SCAN+rVV10 predicts that a (001) thin film of Al8Rh2Fe (thickness t ≈ 11 Å (ordered-cell indices), In substitution at the outermost Al sites) has a density of states within about 0.2 eV of the Fermi level of 0.234 states/eV per atom.